crystal	space group	system	functional	remark	result
Al(N(CH3)2)2(Me-amd) adsorbate on the (Al,Ru)-terminated RuAl(110) slab	-	Me-amd: N,N'-dimethylacetamidinate	detailed balance with unit sticking on r²SCAN+rVV10//rev-vdW-DF2	the same calculation in rev-vdW-DF2 missed its lab check on binding energies; the slab's lower magnetic state isn't used	log10(k_d/s⁻¹) for desorption at 200 °C -9.1; log10(k_d/s⁻¹) for desorption at 300 °C -3.5; log10(k_d/s⁻¹) for desorption at 400 °C 0.4
boundary diffusion of N in hcp Ti along the (11-21)[1-100] symmetric tilt boundary	-	-	r²SCAN	this method missed its lab check	interstitial nitrogen energy relative to the most stable nitrogen state there 0.00 eV
hydrogen interstitial (H_i) in amorphous In-Ta oxide with In:Ta = 5:1	-	averaged over sites, E_F = CBM, ½H2 reference	r²SCAN	a learned potential made the glass; not checked against measurements; single trapped electrons weren't searched, and may be lower in hybrids; some of its traps are shallow in r2SCAN, and may ionise in a larger cell	formation energy in charge state -1 0.64 eV
amorphous In-Ga-Zn-O (In:Ga:Zn = 5:1:6)	-	In atom (bonded to 4 O at 2.03 to 2.10 Å), no defects, quench #5	r²SCAN with semicore states	such values missed their lab check, which had only other elements; a learned potential made the glass	QCC C_Q for In-115 -207 MHz
anatase-phase TiO2 in which 1 Gd and 1 Ta replace Ti atoms in a cell of 16 formula units	-	lowest in energy of the arrangements tried, cell shape and volume relaxed	LDA	the same calculation in r2SCAN+rVV10 missed its lab check; the rutile cell can't hold a distortion that may lower it; these methods wrongly put other TiO2 phases below rutile	energy difference ΔE relative to the rutile structure -19.6 meV per formula unit
cubic diamond (C)	-	complex of a Ge substitutional and a C self-interstitial, charge -1, spin 1/2, about Cs symmetry, nucleus: Ge with 5 C at 1.80 to 2.08 Å, part of the defect, 2.43 Å from the atom with the most spin	PBEsol on HSE06 geometries	the isotropic part lacks core polarization	isotropic hyperfine coupling A_iso of the ⁷³Ge nucleus -0.31 MHz; ⁷³Ge anisotropic hf coupling A_aniso (A∥ = A_iso + 2A_aniso) -0.10 MHz
hydroxylated α-quartz SiO2(0001) surface with a geminal silanol density of 9.7 OH/nm²	-	etch step (*O)2Si(OH)2 + HCl(g) + H2O(g) → (*O)2SiCl(OH) + H2O(g) + H2O(g) (HCl replacing OH, with H2O as the proton's relay), 1.44 nm² slab cell	rev-vdW-DF2//r²SCAN+rVV10	not checked against measurements; a proton is already shared or passed in the adsorbed state	co-adsorption energy of both molecules before reaction (negative if bound) -0.87 eV
O interstitial near the amorphous Al2O3/amorphous In3GaZn2O8 interface	-	in a-In3GaZn2O8, 2.8 Å from interface 1, bonded to 1 In, 1 O and 1 Zn for q = +2, to 1 Al, 2 In and 1 Zn for q = -2	HSE06	one site in one model; the glass itself may hold the carrier; not converged with the cell's size; its depth differs with its charge; this method missed its lab check	(0/-2) charge transition level above the VBM of amorphous In3GaZn2O8 1.61 eV; E_CBM(a-In3GaZn2O8) − ε(0/-2) 0.66 eV; (0/-2) charge transition level above the VBM of amorphous Al2O3 1.45 eV; E_CBM(a-Al2O3) − ε(0/-2) 3.99 eV
amorphous In-Ga oxide (In:Ga = 2:1)	-	O atom (bonded to 1 In and 2 Ga; 3.86 Å from the defect) at interstitial H (charge -1; as H on metal; nearest metals In at 1.8 Å, In at 1.8 Å, Ga at 3.0 Å, Ga at 3.1 Å and In at 3.3 Å)	LAK on r²SCAN geometries	such values missed their lab check; a learned potential made the glass; usually not the lowest form at this charge	¹⁷O C_Q 2.88 MHz
(111)-stacked superlattice of perovskite-structured BaTiO3 and BaZrO3	-	3 and 1 cation planes in turn, stress-free, space group Cm, pseudocubic axes a ≤ b ≤ c, single domain at 0 K and fixed strain	LDA	the same calculation in r2SCAN+rVV10 missed its lab check; functionals give different space groups; seems to include a switch that may be irreversible; the cell is polar, so this may be a frozen ferroelectric's response	dielectric constant κ normal to the layers, averaged over the field range ±1 MV/cm 219; field-induced polarization under 1 MV/cm applied normal to the layers, in the stiffer field sense 17.95 μC/cm2; energy density stored at 1 MV/cm normal to the layers, in the stiffer sense 8.49 J/cm³; polarization change ΔP from a field of 1 MV/cm perpendicular to the layers, in the softer sense 20.63 μC/cm2; U_e at 1 MV/cm, field normal to the layers in the softer sense 8.48 J/cm³
cubic HfC	Fm-3m, #225	under uniaxial tension along [110], all other stress components relaxed	r²SCAN	past the first instability in r2SCAN	transverse strain ε_[001] under an applied tensile strain of 17.5% -3.0 %; transverse strain ε_[001] under an applied tensile strain of 20% -3.4 %; transverse strain ε_[001] under an applied tensile strain of 22.5% -3.8 %; transverse strain ε_[001] under an applied tensile strain of 25% -4.2 %; transverse strain ε_[001] under an applied tensile strain of 27.5% -4.5 %; transverse strain ε_[001] under an applied tensile strain of 30% -4.9 %
orthorhombic-phase Hf0.5Zr0.5O2 layer contacted on both sides by tungsten (001)	-	O atom (bonded to 2 Hf at 2.12 to 2.26 Å and 2 Zr at 2.17 to 2.23 Å; 3.6 Å from the defect's centre; 4.1 Å into the orthorhombic Hf0.5Zr0.5O2 from the electrode's outer plane that the polarization points towards) at interstitial H (1.4 Å outside the electrode's outer plane that the polarization points towards) in a stack	r²SCAN	one small model of the interface	Bader atomic charge Q_B(O) in the electronic ground state -1.38 e; number of screening electrons drawn onto the core-hole atom in states within roughly 1 eV of the Fermi energy 0.00
interstitial Ag in a-C:H (36 at.% H)	-	total cell charge -1, mean over cells of the lowest-energy site	r²SCAN	this method missed its lab check; the glass is a bond-switching model	minimum interatomic distance to Ag 1.65 angstrom
reduced-density amorphous InGaZnO4 (ρ = 5.53 g cm⁻³)	-	Zn atom (neighbours O at 1.92, 1.92 and 2.06 Å; H at 1.72 Å; nearest metal In at 2.80 Å; 1.72 Å from the defect) at an O vacancy with one H 2.2 Å away (charge -1; as H on metal; the missing O was bonded to 2 In and 1 Ga; the metals nearest to the vacant site are In at 1.4 Å, In at 1.9 Å, Ga at 2.9 Å, Zn at 3.0 Å and Ga at 3.1 Å)	r²SCAN	not checked against measurements; a learned potential made the glass; it may ionize in a larger cell; metals trap two of the electrons, and in HSE06 such forms are almost never as stable as charge +1; without the cell's charged background, about 0.2 eV higher per unit of positive charge; with the core hole its sign may differ	ΔE_B(Zn 1s, initial state) with respect to the pristine-film Zn average 0.07 eV; defect-induced initial-state shift in the Zn 1s binding energy of the same atom -0.47 eV
reaction Ta(CH3)3Cl2(g) + SiH3N(CH3)2(g) → Ta(N(CH3)2)(CH3)2Cl2(g) + SiH3CH3(g) (ligand exchange)	-	-	transition-state theory with Eckart tunneling on PBE0-D3(BJ)//ωB97X-D3(BJ)	not checked against measurements	log₁₀ of the rate coefficient in cm³ molecule⁻¹ s⁻¹ at 100 °C in the high-pressure limit -29.2; log₁₀ of the rate coefficient in cm³ molecule⁻¹ s⁻¹ at 200 °C in the high-pressure limit -26.7; log₁₀ of the rate coefficient in cm³ molecule⁻¹ s⁻¹ at 300 °C in the high-pressure limit -25.0; log₁₀ of the rate coefficient in cm³ molecule⁻¹ s⁻¹ at 400 °C in the high-pressure limit -23.8
AlSb	-	Si interstitial, defect charge +2, concentration 1e20 cm⁻³, carrier-phonon scattering not included	r²SCAN + T-matrix and Boltzmann transport	this method missed its lab check on dopants that give free carriers; the defect's scattering is probably a little low	⟨τ_ph-def⁻¹⟩ at 0.5 THz 0.044 ns⁻¹; ⟨τ_ph-def⁻¹⟩ at 1 THz 1.5 ns⁻¹; ⟨τ_ph-def⁻¹⟩ at 1.5 THz 91 ns⁻¹; ⟨τ_ph-def⁻¹⟩ at 2 THz 63 ns⁻¹; ⟨τ_ph-def⁻¹⟩ at 3 THz 89 ns⁻¹
C14 YOs2	P63/mmc, #194	single-crystalline, (10-10) top surface, in-plane current with I ⟂ [-12-10], specularity parameter p = 0 at all surfaces	PBEsol + a Boltzmann size-effect model	not checked against measurements; its bulk resistivity comes from a calculation that missed its lab check; the phonons aren't converged; the lattice has imaginary phonons at 295 K in one or more functionals; the mean free path is too short for Boltzmann transport to be reliable	electrical resistivity at T = 295 K for a square cross-section interconnect line with 5 nm width 55.6 μΩ cm; electrical resistivity at T = 295 K for a square cross-section interconnect line with 10 nm width 51.6 μΩ cm; electrical resistivity at T = 295 K for a square cross-section interconnect line with 20 nm width 49.7 μΩ cm
Hf(NH2)Br4 adsorbed on HfN(100) exposing both Hf and N atoms	-	-	r²SCAN+rVV10//rev-vdW-DF2	the same calculation in rev-vdW-DF2 missed its lab check	E_f (vs. Hf(s), HBr(g), NH3(g), H2(g)) -12.42 eV
triclinic Ge4SeS3	P-1, #2	W substitutional on Ge, ordered-alloy cell, site 2i, S coordination number 3, mean interatomic distance to these S atoms 2.44 Å	r²SCAN+rVV10 with HSE06 band edges	-	zero-phonon line energy E_ZPL for capture of a hole by the defect with charge -1 0.93 eV; lattice relaxation energy for hole capture by the -1 charge state 0.25 eV; mean phonon energy E_ph for capture of a hole by the -1 charge state 26 meV; lower limit on the Huang–Rhys factor for hole capture by a center of charge -1 9.8; classical nonradiative hole-trapping barrier (defect charge -1 before capture) 0.46 eV; emission bandwidth at 300 K for hole capture by a center of charge -1 0.28 eV
oxidation of the Ge–Si bond in the SiGe cluster model Ge(SiH3)3-SiH3 by HO2⁻ in water	-	1 M etchant, +3 explicit H2O, multi-step oxidation	PBE0-D3(BJ)/SMD//B3LYP-D4	this method missed its lab check	ΔG(separated reactants → intermediate 2) at 25 °C (bond cleavage with no replacement) 4.2 kJ mol⁻¹
amorphous In-Ga-Zn-O (In:Ga:Zn = 2:3:1)	-	O atom (bonded to 2 Ga and 1 Zn; 3.59 Å from the defect) at interstitial H (charge -1; as a hydroxyl; nearest metals In at 2.3 Å, Ga at 2.5 Å, Ga at 2.6 Å, Ga at 2.7 Å and Zn at 3.0 Å)	r²SCAN	not checked against measurements; a learned potential made the glass; metals trap two of the electrons, and in HSE06 such forms are almost never as stable as charge +1; includes a lasting rearrangement of the glass; without the cell's charged background, about 0.2 eV higher per unit of positive charge; with the core hole its sign may differ	ΔE_B(O 1s, initial state) with respect to the pristine-film O average 0.43 eV; defect-induced initial-state shift in the O 1s binding energy of the same atom 0.15 eV
the gas-phase protolysis Pt(CH3O)F5 + CH3OH → Pt(CH3O)2F4 + HF	-	-	PBE0-D3(BJ)//ωB97X-D3(BJ)	the same calculation in ωB97M-V missed its lab check on activation energies; a species has a lower, rearranged form; one step's saddle wasn't found in DFT; strong spin-orbit coupling is left out	TS enthalpy at 298 K vs. separated reactants (triplet path, step 2 of 2) 10.2 kJ mol⁻¹
amorphous In-Ga-Zn-O (In:Ga:Zn = 1:2:1)	-	Ga atom (with a share of the trapped electrons; neighbours O at 1.85, 1.87 and 1.87 Å; nearest metal Zn at 2.48 Å; 1.28 Å from the defect) at an O vacancy (charge 0; the missing O was bonded to 2 Ga and 2 Zn; nearest metals Ga at 1.3 Å, Zn at 1.8 Å, Zn at 2.0 Å, Ga at 2.4 Å and Ga at 3.2 Å)	r²SCAN ΔSCF	not checked against measurements; a learned potential made the glass; includes a lasting rearrangement of the glass	core-electron binding energy shift ΔCEBE of Ga 2p from the Ga mean in the defect-free film -0.28 eV
reactant complex of the gas-phase insertion Pt(MeCp)(CH3)3 + SiHCl → Pt(SiHClCH3)(MeCp)(CH3)2	-	multiplicity = 1	PW6B95-D3(BJ)//ωB97X-D3(BJ)	not checked against measurements	enthalpy at 298 K with respect to the infinitely separated reactants -37.3 kJ mol⁻¹